Task: estimate the r2SCAN+rVV10 result for Sc incorporated on the W sublattice (next to 6 S) in W₂Mo₂S₅Te₃ (space group P3m1) (1 in 6).
Answer: lattice constant a 3.350 Å, c lattice constant 25.73 Å, mean dopant–neighbour distance over the 6 closest atoms 2.571 Å and relative variation of the volume per atom 1.411 %

Q: What does DFT (PBEsol) give for the In₃AlSb₄(100) surface (space group C2/m) (7.0 Å film)?
A: The surface formation energy is 0.51 J/m2.

Task: estimate the HSEsol result for the (101) surface of stishovite (silica) (space group P4₂/mnm) (9.0 Å film) (remark: doubtful: it includes the strain energy of another functional's geometry).
Answer: surface formation energy 2.36 J/m2
In experiments on SiO2 (phase not stated), the mean surface energy is 0.3 J/m².

Q: What does r2SCAN-L give for La substituting for Nb in B-Nb2O5 (space group C2/c) (1 in 8)?
A: The calculated electronic gap between occupied and empty levels is 0.766 eV.

Task: estimate the r2SCAN meta-GGA result for Sb incorporated on the Co sublattice in Mn₂CoAl (space group F4̄3m) (1 in 8) (remark: doubtful: the run may have ended in a false, metastable or unconverged electronic or spin state).
Answer: energy of substitution 1.94 eV

Q: What does MACE-MPA-0 (machine-learned potential) give for CrCo₅ (space group Cm)?
A: The G_VRH is 96.67 GPa, the Hill-averaged Young's modulus is 251.3 GPa, the Poisson's ratio from the Hill-averaged bulk and shear moduli is 0.300, the longitudinal sound speed in the polycrystalline material is 6.163 km/s, the transverse elastic wave velocity in the polycrystal is 3.295 km/s and the elastic Debye temperature θ_D is 496.1 K.

Q: What does r2SCAN meta-GGA give for Al incorporated on the Mn sublattice in lithium manganese phosphate (LiMnPO₄) (space group Cmcm) (1 in 4) (remark: not the ground state)?
A: The total magnetization of the cell is 14 μ_B and the highest spin moment of any atom is 4.335 μ_B.

Task: estimate the HSE06 hybrid DFT result for the (100) surface of zinc telluride (ZnTe) (space group Pmmn) (8.6 Å film).
Answer: ionization energy 5.93 eV
In the lab, ZnTe (phase not stated) shows an ionisation energy of 5.76 eV (photothreshold).

Task: estimate the DFT (PBEsol) result for the ZnAlNO(100) surface (space group Pca2₁) (8.2 Å film).
Answer: E_vac − E_CBM 3.85 eV

Q: What does r2SCAN+D3(BJ) give for Cu₂VSeS₃ (space group Cm)?
A: The E_form is -0.58 eV/atom.

Q: What does SevenNet-0 (machine-learned potential) give for Sc₂V₃O₈ (space group C2/m)?
A: The bulk elastic modulus is 155 GPa.

Q: What does HSE06 hybrid DFT give for CaZrSiGeO₇ (space group P1) (remark: doubtful: it includes the strain energy of another functional's geometry)?
A: The mixing enthalpy with respect to C2 CaZrSi₂O₇ and C2 CaZrGe₂O₇ is 1.525 meV atom⁻¹.